Relaxed structures from a DFT study of interstitial C near the interface of SiO2 on 4H-SiC(1-100)

They can include metastable forms and reference structures, such as a clean host or a free molecule. Learned potentials proposed many of the starting structures, and made any amorphous part.

A periodic cell (C81H4O69Si112, charge +1, net moment 1 μB), relaxed in r2SCAN:
266
Lattice="12.3112 0 0 0 10.0772 0 -0.1149 0.7693 25.09" pbc="T T T"
C 4.638 7.175 0.139
Si 4.517 5.267 0.19
C 1.515 7.175 0.237
H 3.06 10.024 0.178
Si 1.489 5.286 0.328
C 10.732 7.018 0.345
C 7.756 7.061 0.279
Si 10.757 5.131 0.379
Si 7.686 5.182 0.486
Si 3.036 2.767 1.133
C 6.059 4.541 1.102
Si 3.076 7.755 1.13
Si 6.158 7.763 1.097
Si 0.002 2.641 1.172
Si 6.108 2.652 1.177
C -0.001 4.529 1.186
C 9.213 4.518 1.248
C 3.043 4.664 1.2
Si 9.241 7.76 1.228
Si 12.293 7.753 1.16
C 3.064 9.62 1.2
C 6.183 9.644 1.174
C 9.215 9.647 1.2
C 12.254 9.629 1.196
Si 9.213 2.668 1.276
Si 4.603 0.189 2.04
C 1.543 2.077 2.042
C 4.559 2.084 2.019
Si 1.518 0.183 2.051
Si 7.682 0.175 2.113
Si 10.752 0.175 2.116
C 7.65 2.071 2.094
C 10.771 2.067 2.099
Si 6.11 5.21 2.941
C 3.072 7.13 2.918
C 6.155 7.105 2.882
C 12.292 7.096 2.929
Si -0.013 5.196 2.967
Si 3.055 5.243 2.965
Si 9.222 5.207 3.004
C 9.225 7.102 2.971
Si 1.528 2.699 3.831
Si 4.582 2.696 3.82
C 4.589 4.587 3.83
C 7.658 4.587 3.835
Si 1.525 7.741 3.824
Si 4.609 7.746 3.807
Si 7.679 7.73 3.838
C 1.516 9.627 3.826
C 4.61 9.632 3.816
Si 7.667 2.696 3.859
Si 10.765 2.693 3.864
C 1.525 4.59 3.853
C 10.761 4.581 3.861
Si 10.769 7.729 3.855
C 7.683 9.615 3.862
C 10.756 9.615 3.867
Si -0.011 0.178 4.738
Si 3.061 0.176 4.712
Si 6.137 0.179 4.725
C -0.009 2.074 4.728
C 3.057 2.072 4.712
C 6.125 2.073 4.707
C 9.217 2.073 4.734
Si 9.221 0.175 4.751
Si 1.519 5.222 5.632
Si 4.599 5.222 5.61
Si 7.671 5.221 5.62
Si 10.761 5.221 5.633
C 1.524 7.116 5.607
C 4.609 7.117 5.586
C 7.682 7.112 5.606
C 10.764 7.111 5.622
Si -0.018 2.702 6.504
Si 3.056 2.7 6.488
Si 6.137 2.699 6.48
Si 9.223 2.702 6.512
C -0.023 4.591 6.519
C 3.064 4.59 6.507
C 6.132 4.587 6.484
C 9.22 4.591 6.502
Si -0.014 7.74 6.515
Si 3.069 7.738 6.493
Si 6.146 7.742 6.489
Si 9.224 7.74 6.506
C -0.015 9.626 6.506
C 3.061 9.626 6.486
C 6.145 9.628 6.49
C 9.226 9.627 6.513
C 4.601 2.074 7.34
C 1.513 2.075 7.37
C 7.677 2.077 7.368
C 10.764 2.085 7.408
Si 1.522 10.259 7.386
Si 4.603 10.257 7.366
Si 7.684 10.261 7.385
Si 10.765 10.264 7.406
Si -0.032 5.224 8.302
Si 3.069 5.221 8.295
Si 6.136 5.223 8.254
Si 9.222 5.227 8.284
C -0.021 7.117 8.296
C 3.075 7.115 8.276
C 6.158 7.114 8.253
C 9.226 7.119 8.277
Si 1.504 2.697 9.141
Si 4.608 2.704 9.096
Si 7.677 2.708 9.14
C 7.669 4.594 9.115
C 4.612 9.615 9.128
Si 10.765 2.713 9.2
C 1.51 4.586 9.157
C 4.623 4.593 9.179
C 10.741 4.604 9.223
Si 1.53 7.743 9.164
Si 4.635 7.732 9.15
Si 7.689 7.748 9.161
Si 10.746 7.748 9.191
C 1.518 9.629 9.159
C 7.692 9.633 9.153
C 10.768 9.637 9.178
C 3.069 2.048 9.926
C 6.123 2.071 9.976
C 9.209 2.082 10.036
Si 3.078 10.228 10.013
Si 6.142 10.264 10.007
C 0 2.095 10.112
Si -0.01 10.27 10.081
Si 9.229 10.276 10.053
Si 1.508 5.236 10.92
Si 7.662 5.237 10.864
C 1.536 7.127 10.941
C 4.679 7.114 10.932
C 7.696 7.135 10.94
Si 4.665 5.221 10.992
Si 10.733 5.26 11.03
C 10.729 7.151 10.995
Si 3.055 2.703 11.624
Si 6.081 2.678 11.733
Si 9.223 2.691 11.812
C 3.054 4.591 11.753
C 9.135 4.567 11.798
Si 3.128 7.702 11.781
Si -0.015 7.763 11.816
Si 6.187 7.802 11.831
C 3.092 9.572 11.79
C 6.151 9.676 11.774
C 9.233 9.696 11.838
Si 0.002 2.756 11.927
C -0.018 4.648 11.909
C 6.219 4.552 11.874
Si 9.194 7.819 11.871
C -0.008 9.627 11.867
C 1.626 2.054 12.65
C 4.529 2.091 12.611
C 7.617 2.118 12.652
C 10.753 2.091 12.717
Si 1.577 10.228 12.66
Si 4.602 10.277 12.664
Si 7.663 10.329 12.684
Si 10.778 10.297 12.774
O 8.703 4.944 13.171
O 3.311 6.935 13.236
O 12.247 7.093 13.316
Si 7.158 4.452 13.547
Si 3.017 5.344 13.456
O 6.397 7.478 13.456
O 8.998 7.554 13.5
Si 0.115 5.491 13.584
H 10.69 2.472 13.746
O 7.313 2.837 13.905
O 2.131 2.514 13.958
Si 3.773 2.778 14.142
H 4.628 9.814 14.068
O 1.588 5.259 14.194
O 1.706 9.695 14.175
O 7.626 9.704 14.194
O 4.021 4.407 14.338
Si 7.674 8.072 14.317
O 10.844 9.823 14.338
O 11.415 4.97 14.717
O 6.644 5.125 14.894
O 4.192 2.108 15.527
Si 1.762 9.018 15.627
O 2.813 7.78 15.724
O 7.674 7.769 15.905
Si 11.213 9.428 15.863
O 0.25 8.526 15.959
Si 11.323 4.69 16.3
Si 6.088 5.192 16.407
O 10.947 3.132 16.53
O 5.071 6.456 16.502
O 9.973 8.709 16.569
O 2.272 10.18 16.646
O 11.537 0.65 16.748
O 10.096 5.577 16.839
Si 4.164 2.884 16.949
Si 3.962 7.563 16.855
O 5.457 3.826 17.003
O 2.928 3.916 17.125
O 0.411 4.967 17.108
Si 8.531 8.359 17.179
O 4.571 9.066 17.179
O 7.393 5.295 17.319
Si 11.682 2.044 17.474
O 0.91 2.468 17.713
Si 3.5 10.213 17.703
Si 1.489 3.977 17.837
O 7.766 9.648 17.849
Si 8.856 5.587 17.864
O 4.113 1.617 17.97
O 3.156 7.127 18.204
O 8.737 7.168 18.298
O 11.034 2.049 18.949
O 9.144 4.373 18.928
O 2.919 9.663 19.119
Si 7.961 10.283 19.346
O 1.708 4.379 19.39
O 7.896 1.873 19.497
Si 3.124 8.099 19.501
O 9.491 9.807 19.624
Si 8.614 3.278 20.02
O 4.604 7.992 20.13
O 6.84 9.557 20.326
O 1.901 7.633 20.415
O 11.517 8.132 20.458
Si 11.218 2.145 20.552
O 6.886 6.918 20.711
Si 10.518 9.383 20.791
Si 1.129 4.34 20.895
O 7.68 4.305 20.94
Si 5.977 8.283 20.884
O 9.813 2.828 21.016
O 0.134 3.066 21.048
O 0.292 5.724 21.129
Si 0.484 7.337 21.113
O 11.388 10.714 21.135
Si 7.664 5.795 21.515
O 2.384 4.14 21.948
O 9.456 8.979 21.95
O 8.977 6.422 22.249
O 5.536 8.34 22.443
O 0.593 7.899 22.613
O 6.661 5.556 22.942
Si 9.214 7.868 23.06
O 2.968 8.928 23.093
Si 2.715 4.488 23.495
Si 1.437 8.784 23.645
Si 4.517 8.897 23.575
O 0.806 10.303 23.696
O 5.011 10.462 23.726
O 4.072 5.4 23.772
O 10.516 0.848 23.908
O 7.678 0.881 23.88
C 7.382 5.183 23.866
O 1.441 5.408 23.922
O 7.862 8.135 23.943
O 10.522 8.042 23.997
H 10.599 5.455 24.061
Si 12.011 1.033 24.572
Si 6.196 1.094 24.567
Si 9.099 1.199 24.625
O 2.856 3.244 24.573
O -0.083 2.654 24.775
O 5.99 2.716 24.762
O 9.105 2.822 24.849

A periodic cell (C81H4O69Si112, charge +1, net moment 1 μB), relaxed in r2SCAN:
266
Lattice="12.3112 0 0 0 10.0772 0 -0.1149 0.7693 25.09" pbc="T T T"
Si 7.639 5.193 0.188
Si 4.503 5.292 0.193
C 7.765 7.087 0.209
C 1.484 7.185 0.241
C 4.597 7.183 0.171
H 3.026 10.027 0.163
Si 1.467 5.298 0.323
Si 10.754 5.156 0.35
C 10.741 7.047 0.379
Si 3.012 2.798 1.119
C 6.077 4.633 1.069
C 9.154 4.552 1.129
Si 6.158 7.747 1.068
Si 3.044 7.768 1.136
Si 9.194 2.712 1.219
Si 12.3 2.662 1.159
Si 6.111 2.794 1.249
C 12.296 4.545 1.185
C 3.024 4.681 1.197
Si 9.219 7.764 1.21
Si 12.281 7.768 1.192
C 3.044 9.638 1.19
C 12.242 9.648 1.192
C 6.175 9.65 1.153
C 9.201 9.662 1.179
Si 1.5 0.202 2.048
Si 4.588 0.203 2.015
C 1.531 2.095 2.033
C 4.557 2.106 1.974
Si 7.677 0.192 2.091
Si 10.734 0.194 2.1
C 7.635 2.094 2.059
C 10.742 2.089 2.062
Si 6.11 5.248 2.909
Si 9.183 5.224 2.924
C 3.05 7.149 2.922
C 6.146 7.137 2.867
C 12.284 7.112 2.948
Si 12.28 5.212 2.959
Si 3.037 5.262 2.96
C 9.205 7.119 2.955
Si 1.51 2.719 3.822
Si 4.572 2.724 3.813
Si 7.652 2.721 3.848
Si 10.742 2.715 3.836
C 1.507 4.606 3.849
C 4.583 4.611 3.808
C 7.644 4.606 3.805
C 10.725 4.601 3.821
Si 7.668 7.749 3.825
Si 10.748 7.742 3.847
Si 1.509 7.757 3.835
Si 4.594 7.766 3.795
C 1.5 9.645 3.823
C 7.667 9.638 3.842
C 4.597 9.655 3.795
C 10.736 9.632 3.853
Si 3.045 0.193 4.703
Si 6.123 0.196 4.714
Si 9.205 0.192 4.74
Si 12.28 0.194 4.73
C 3.045 2.09 4.694
C 6.111 2.091 4.69
C 9.199 2.09 4.714
C 12.279 2.092 4.709
Si 1.5 5.237 5.628
Si 4.582 5.238 5.598
Si 7.657 5.238 5.601
Si 10.733 5.235 5.607
C 1.507 7.131 5.612
C 4.593 7.135 5.574
C 7.663 7.13 5.594
C 10.742 7.126 5.614
Si 3.04 2.716 6.48
Si 6.12 2.715 6.472
Si 9.204 2.716 6.501
Si 12.271 2.717 6.491
C 3.047 4.606 6.499
C 6.116 4.602 6.469
C 9.199 4.605 6.487
C 12.263 4.606 6.503
Si 3.052 7.752 6.492
Si 6.128 7.755 6.483
Si 9.204 7.753 6.501
Si 12.275 7.752 6.513
C 3.044 9.641 6.479
C 6.127 9.643 6.48
C 9.207 9.642 6.505
C 12.276 9.64 6.5
C 4.583 2.087 7.331
C 1.493 2.089 7.359
C 7.659 2.09 7.357
C 10.744 2.097 7.399
Si 1.502 10.271 7.383
Si 4.584 10.269 7.364
Si 7.666 10.273 7.381
Si 10.746 10.275 7.405
Si 6.116 5.234 8.246
C 6.138 7.126 8.248
Si 3.047 5.232 8.294
Si 9.202 5.238 8.276
Si 12.255 5.235 8.293
C 3.055 7.127 8.274
C 9.204 7.131 8.273
C 12.267 7.128 8.293
Si 1.481 2.707 9.138
Si 4.587 2.713 9.092
Si 7.657 2.716 9.134
C 7.649 4.604 9.104
C 4.59 9.625 9.127
C 7.673 9.642 9.149
Si 10.745 2.722 9.197
C 1.483 4.597 9.156
C 4.601 4.602 9.173
C 10.721 4.614 9.218
Si 4.615 7.741 9.153
Si 1.507 7.752 9.164
Si 7.669 7.757 9.162
Si 10.724 7.757 9.195
C 1.496 9.639 9.16
C 10.749 9.646 9.181
C 3.046 2.055 9.92
C 6.103 2.078 9.966
C 9.19 2.088 10.029
Si 3.054 10.235 10.02
Si 6.122 10.272 10.006
C -0.022 2.106 10.114
Si -0.03 10.279 10.095
Si 9.21 10.282 10.058
Si 1.476 5.243 10.931
Si 7.639 5.242 10.857
C 1.511 7.134 10.939
C 4.657 7.12 10.935
C 7.673 7.141 10.943
Si 4.64 5.227 10.994
Si 10.712 5.266 11.032
C 10.705 7.158 11.001
Si 3.029 2.706 11.623
Si 6.059 2.683 11.725
Si 9.202 2.692 11.807
C 3.026 4.594 11.754
C 9.114 4.569 11.785
Si 3.103 7.704 11.786
Si -0.037 7.772 11.82
Si 6.166 7.808 11.841
C 3.066 9.575 11.801
C 6.13 9.681 11.77
C 9.213 9.7 11.846
Si -0.022 2.762 11.94
C 6.199 4.556 11.866
C -0.053 4.657 11.938
Si 9.168 7.824 11.887
C -0.027 9.634 11.889
C 4.508 2.095 12.599
C 7.596 2.121 12.641
C 1.604 2.054 12.658
C 10.727 2.093 12.727
Si 1.56 10.227 12.7
Si 4.584 10.282 12.664
Si 7.64 10.333 12.686
Si 10.753 10.297 12.803
O 8.689 4.95 13.157
O 3.275 6.93 13.238
O 12.232 7.113 13.322
Si 7.146 4.454 13.535
Si 2.982 5.339 13.465
O 6.372 7.496 13.467
O 8.963 7.565 13.517
Si 0.071 5.515 13.628
H 10.658 2.485 13.752
O 7.299 2.84 13.893
O 2.114 2.527 13.958
Si 3.759 2.776 14.137
H 4.619 9.821 14.067
O 1.553 5.252 14.206
O 1.71 9.716 14.229
O 7.599 9.721 14.199
O 3.998 4.404 14.335
Si 7.643 8.09 14.347
O 10.807 9.825 14.372
O 11.365 5.099 14.81
O 6.636 5.128 14.876
O 4.195 2.07 15.496
O 2.778 7.734 15.742
Si 1.743 8.992 15.672
O 7.633 7.807 15.94
Si 11.171 9.405 15.901
O 0.218 8.51 15.965
Si 11.323 4.685 16.373
Si 6.097 5.156 16.397
O 11.012 3.096 16.452
O 5.06 6.402 16.472
O 9.935 8.676 16.615
O 11.506 0.611 16.806
Si 3.968 7.519 16.835
O 2.262 10.089 16.762
Si 4.19 2.83 16.927
O 5.481 3.774 16.97
O 2.949 3.858 17.088
O 0.442 4.933 17.134
O 10.116 5.449 17.11
O 4.606 9.016 17.108
O 7.41 5.263 17.285
Si 8.486 8.344 17.25
Si 11.69 2.034 17.466
O 0.928 2.424 17.716
Si 3.57 10.143 17.731
Si 1.526 3.929 17.827
O 4.156 1.565 17.946
Si 8.787 5.53 18.03
O 7.745 9.626 17.977
O 3.22 7.093 18.218
O 8.66 7.14 18.361
O 11.022 2.147 18.93
O 8.879 4.364 19.179
O 3.171 9.585 19.206
O 1.804 4.34 19.367
Si 7.998 10.194 19.507
Si 3.312 8.003 19.556
O 9.574 9.788 19.621
O 7.875 1.776 19.807
O 4.802 7.751 20.137
Si 8.563 3.234 20.329
O 11.673 8.146 20.342
Si 11.284 2.153 20.527
O 2.072 7.596 20.49
O 6.997 9.3 20.495
Si 10.665 9.375 20.732
Si 1.195 4.337 20.858
O 0.205 3.07 21.018
Si 6.104 8.024 21.043
O 11.544 10.708 21.036
O 9.908 2.77 21.112
O 0.368 5.726 21.064
Si 0.589 7.333 21.065
O 6.955 6.645 21.202
O 7.805 4.16 21.477
O 2.43 4.162 21.939
O 9.672 9 21.952
Si 7.817 5.645 22.154
O 9.245 6.44 22.364
O 5.482 8.21 22.531
O 0.574 7.887 22.578
Si 9.373 7.911 23.068
O 2.916 8.892 23.097
O 5.691 3.328 23.423
Si 2.72 4.53 23.48
Si 1.382 8.77 23.637
Si 4.446 8.804 23.586
O 7.32 5.492 23.719
O 0.791 10.304 23.688
O 4.979 10.369 23.683
O 7.695 0.849 23.828
O 4.055 5.467 23.765
O 10.521 0.899 23.889
O 1.428 5.416 23.918
O 7.987 8.26 23.907
H 10.699 5.506 24.031
O 10.638 8.157 24.059
Si 6.218 0.874 24.501
C 5.92 2.816 24.453
Si 12.013 1.048 24.564
Si 9.106 1.201 24.606
O 2.883 3.279 24.559
O -0.072 2.669 24.767
O 9.013 2.825 24.806

A periodic cell (C81H4O69Si112, charge +2), relaxed in r2SCAN:
266
Lattice="12.3112 0 0 0 10.0772 0 -0.1149 0.7693 25.09" pbc="T T T"
Si 7.612 5.207 0.153
Si 4.512 5.294 0.164
C 1.486 7.179 0.235
C 4.606 7.207 0.152
H 3.018 10.034 0.17
Si 1.484 5.288 0.309
C 7.79 7.129 0.269
Si 10.771 5.147 0.412
C 10.77 7.014 0.434
C 6.082 4.618 1.042
Si 12.297 2.628 1.139
Si 6.067 2.73 1.123
Si 3.017 2.788 1.105
C 9.14 4.573 1.14
Si 3.05 7.766 1.134
Si 6.13 7.803 1.073
C -0.003 4.512 1.182
C 3.033 4.679 1.182
Si -0.003 7.744 1.227
C 9.155 9.541 1.224
C 3.029 9.634 1.193
C 12.213 9.618 1.2
C 6.143 9.679 1.151
Si 9.244 7.67 1.326
Si 9.172 2.781 1.404
Si 1.491 0.186 2.047
Si 4.567 0.217 2.034
C 1.516 2.076 2.012
C 4.544 2.118 1.996
C 7.629 2.067 2.01
C 10.715 2.052 2.029
Si 10.7 0.144 2.09
Si 7.641 0.16 2.092
Si 6.104 5.23 2.885
C 3.053 7.138 2.917
C 6.153 7.128 2.855
Si 9.178 5.205 2.984
Si 12.294 5.187 2.97
Si 3.044 5.251 2.951
C 9.216 7.072 3.031
C 12.293 7.087 2.969
Si 1.51 2.701 3.814
Si 4.56 2.717 3.802
Si 7.643 2.702 3.848
C 1.516 4.588 3.844
C 4.585 4.605 3.803
C 7.632 4.583 3.806
C 10.731 4.57 3.822
Si 1.521 7.741 3.848
Si 7.652 7.736 3.849
Si 4.593 7.757 3.797
C 1.493 9.63 3.82
C 4.586 9.644 3.802
C 7.658 9.625 3.846
C 10.723 9.613 3.849
Si 10.736 2.691 3.856
Si 10.766 7.723 3.884
Si 3.039 0.183 4.71
Si 6.11 0.182 4.721
Si 9.195 0.172 4.748
Si 12.276 0.174 4.73
C 3.038 2.079 4.692
C 6.105 2.075 4.677
C 9.191 2.071 4.71
C 12.276 2.07 4.696
Si 1.507 5.222 5.63
Si 4.584 5.228 5.594
Si 7.65 5.222 5.611
Si 10.738 5.217 5.622
C 1.513 7.116 5.617
C 4.596 7.124 5.573
C 7.66 7.114 5.604
C 10.749 7.107 5.632
Si 3.037 2.704 6.479
Si 6.119 2.703 6.47
Si 9.202 2.702 6.507
Si 12.27 2.702 6.493
C 3.051 4.593 6.496
C 6.113 4.588 6.468
C 9.199 4.59 6.485
C 12.268 4.589 6.5
Si -0.027 7.738 6.526
Si 3.057 7.74 6.498
Si 6.125 7.744 6.493
Si 9.204 7.739 6.513
C 3.041 9.629 6.479
C 6.124 9.631 6.482
C 9.205 9.627 6.506
C 12.274 9.626 6.497
C 4.583 2.075 7.324
C 1.491 2.076 7.355
C 7.657 2.076 7.353
C 10.744 2.084 7.394
Si 1.502 10.26 7.385
Si 4.582 10.258 7.367
Si 7.663 10.26 7.385
Si 10.745 10.262 7.408
Si 6.116 5.222 8.249
Si 3.052 5.221 8.294
Si 9.204 5.226 8.28
Si 12.26 5.223 8.297
C -0.039 7.116 8.297
C 3.06 7.115 8.274
C 6.139 7.114 8.251
C 9.206 7.118 8.276
Si 1.482 2.697 9.138
Si 4.589 2.703 9.09
Si 7.658 2.706 9.135
C 7.651 4.592 9.101
C 4.591 9.614 9.126
C 7.675 9.631 9.149
Si 10.748 2.712 9.198
C 1.488 4.586 9.153
C 4.604 4.591 9.172
C 10.725 4.603 9.214
Si 1.513 7.742 9.167
Si 4.617 7.731 9.158
Si 7.67 7.746 9.166
Si 10.728 7.747 9.199
C 1.497 9.629 9.157
C 10.752 9.636 9.178
C 3.047 2.046 9.916
C 6.105 2.068 9.963
C 9.192 2.077 10.024
Si 3.056 10.226 10.02
Si 6.123 10.262 10.007
C -0.019 2.098 10.112
Si -0.027 10.271 10.093
Si 9.211 10.271 10.057
Si 1.483 5.235 10.928
Si 7.644 5.234 10.856
C 1.518 7.126 10.936
C 4.661 7.112 10.937
C 7.677 7.131 10.944
Si 4.645 5.219 10.995
Si 10.718 5.257 11.03
C 10.71 7.15 11
Si 3.033 2.699 11.62
Si 6.064 2.675 11.723
Si 9.207 2.684 11.804
C 3.031 4.587 11.752
C 9.121 4.56 11.778
Si 3.107 7.697 11.788
Si -0.029 7.768 11.815
Si 6.17 7.8 11.843
C 3.07 9.568 11.799
C 6.134 9.673 11.77
C 9.216 9.692 11.842
Si -0.017 2.756 11.94
C 6.205 4.548 11.863
C -0.046 4.651 11.932
Si 9.173 7.815 11.887
C -0.022 9.629 11.882
C 4.513 2.087 12.593
C 7.601 2.114 12.636
C 1.609 2.048 12.657
C 10.732 2.086 12.723
Si 1.564 10.221 12.696
Si 4.588 10.275 12.663
Si 7.645 10.327 12.683
Si 10.758 10.29 12.795
O 8.698 4.943 13.148
O 3.278 6.926 13.241
O -0.06 7.115 13.316
Si 7.156 4.447 13.53
Si 2.989 5.333 13.464
O 6.377 7.491 13.469
O 8.97 7.558 13.516
Si 0.083 5.517 13.617
H 10.66 2.477 13.748
O 7.305 2.833 13.889
O 2.124 2.52 13.956
Si 3.769 2.772 14.131
H 4.62 9.816 14.066
O 1.559 5.241 14.203
O 1.714 9.706 14.223
O 7.606 9.717 14.197
O 4.01 4.4 14.328
Si 7.651 8.087 14.343
O 10.815 9.812 14.361
O 11.364 5.119 14.79
O 6.661 5.129 14.87
O 4.214 2.074 15.492
Si 1.753 8.993 15.67
O 2.787 7.737 15.76
O 7.649 7.812 15.939
Si 11.188 9.407 15.887
O 0.23 8.508 15.968
Si 11.333 4.704 16.349
O 11.028 3.113 16.413
Si 6.11 5.17 16.384
O 5.084 6.424 16.445
O 9.953 8.694 16.62
O 2.27 10.104 16.747
O 11.531 0.623 16.777
Si 4 7.539 16.828
Si 4.204 2.851 16.913
O 5.496 3.792 16.966
O 2.966 3.884 17.061
O 0.449 4.953 17.117
O 10.126 5.467 17.088
O 4.624 9.045 17.093
Si 8.502 8.359 17.238
O 7.415 5.288 17.287
Si 11.716 2.053 17.417
O 0.948 2.444 17.685
Si 3.581 10.17 17.709
Si 1.542 3.95 17.796
O 4.161 1.592 17.94
Si 8.801 5.558 18.003
O 7.767 9.644 17.97
O 3.304 7.105 18.238
O 8.681 7.163 18.36
O 11.036 2.173 18.879
O 8.9 4.398 19.162
O 3.18 9.613 19.186
O 1.822 4.355 19.34
Si 8.02 10.235 19.481
Si 3.354 8.043 19.552
O 9.596 9.83 19.631
O 7.868 1.814 19.756
O 4.821 7.84 20.203
Si 8.569 3.255 20.276
O 11.742 8.178 20.273
Si 11.307 2.183 20.466
O 2.128 7.61 20.488
O 7.052 9.361 20.512
Si 10.754 9.413 20.661
Si 1.214 4.362 20.827
O 11.61 0.671 20.985
O 0.19 3.122 20.992
O 0.389 5.755 21.031
Si 0.64 7.354 21.025
O 9.899 2.736 21.051
Si 6.128 8.125 21.078
O 6.961 6.724 21.23
O 7.84 4.2 21.456
O 2.434 4.167 21.92
O 9.841 9.003 21.949
Si 7.782 5.675 22.135
O 9.21 6.48 22.451
O 0.602 7.904 22.541
O 5.578 8.379 22.59
Si 9.57 7.917 23.049
O 2.927 8.962 23.114
C 9.855 3.639 23.523
Si 2.73 4.517 23.464
Si 1.386 8.778 23.626
Si 4.467 8.944 23.609
O 4.08 5.434 23.747
O 7.291 5.496 23.693
O 0.702 10.279 23.675
O 4.923 10.528 23.737
O 7.61 1.03 23.893
O 1.439 5.421 23.9
O 10.371 0.765 23.95
O 8.329 8.66 24.044
H 10.659 5.5 24.081
O 10.785 8.079 24.099
O 9.201 3.237 24.381
O 2.84 3.27 24.549
Si 8.916 10.393 24.498
Si 11.917 0.976 24.574
Si 6.099 1.174 24.564
O 12.109 2.611 24.745
O 5.923 2.784 24.726
